tetragonal Co2 Ni2 Ru1 Si10 in No. 107 ((001) biaxial strain, ε = -0.75%) was studied in PW91, where its calculated energy band gap equals 0.00 eV.